DFT-PBE run on ordered Sn0.5Ge0.5Se0.5S0.5 (space group Pm), (3+3) SL finished: avg. distance from Se to its 6 NNs = 2.957 Å